With PBEsol, we obtain for Sn-substituted perovskite SrZrO3 (4 Sn on Zr sites per 8 formula units) (one quasi-random cell, stress-free, space group P-1, pseudocubic axes a ≤ b ≤ c, single domain at 0 K and fixed strain) (remark: the same calculation in r2SCAN+rVV10 missed its lab check) an avg. static dielectric constant κ of 23.8, an εa(0) of 25.2, a static dielectric constant along b of 23.3 and an εc(0) of 22.9.
With r²SCAN, we obtain for Sn-doped tetragonal ZrO2 (P42/nmc) with 6.25% of the cation sites substituted (clamped to the polar phase's (001) plane at -2% biaxial strain, in its own lowest orientation, one quasi-random Zr30Sn2O64 cell) (remark: the same calculation in r2SCAN+rVV10 missed its lab check) an average low-frequency dielectric constant at constant strain of 46.7, a mechanically clamped static dielectric constant in the film's thickness direction, with the fourfold axis in that direction of 17.9, a smallest principal static relative permittivity, strain-clamped of 17.9, a second-largest principal static permittivity at constant strain of 50.1 and a highest principal static relative permittivity at constant strain of 72.1.
Calculations on rutile-phase TiO2 containing 1 Sr and 2 Ta in place of Ti atoms per 16 formula units (lowest arrangement found, stress-free, space group P1, the ideal rutile cell's axes a ≤ b, single domain at 0 K and fixed strain) with r²SCAN+rVV10 with PBEsol's Born charges and ε∞ (remark: this method missed its lab check; the rutile cell can't hold a distortion that may lower it; the cell is polar, so this may be a frozen ferroelectric's response; undoped rutile TiO2 comes out much too soft) yield an avg. static dielectric constant κ of 144, an εa(0) of 120, a static dielectric constant along b of 130 and an εc(0) of 181.
With LDA, we obtain for Ce-substituted perovskite SrZrO3 (1 Ce on Zr sites per 8 formula units) (stress-free, space group P-1, pseudocubic axes a ≤ b ≤ c, single domain at 0 K and fixed strain) (remark: the same calculation in r2SCAN+rVV10 missed its lab check) an avg. static dielectric constant κ of 34.1, an εa(0) of 37.5, a static dielectric constant along b of 31.5 and an εc(0) of 33.3.